## Au2AgSn in P4/mmm, Pt substituting for Ag, 1 in 8
r²SCAN+SOC results
density of states within about 0.4 eV of the Fermi level: 0.299 states/eV per atom

## ordered Zr₀.₂₅Ti₀.₇₅Pd₃ in P4/mmm, neutral palladium vacancy (VPd) (site 4 of 5), 32-atom cell
mBEEF results
remark: doubtful: the average over energy may be far from the value at the Fermi level itself, and can even change the other way
density of states within about 0.4 eV of the Fermi level: 0.686 states/eV per atom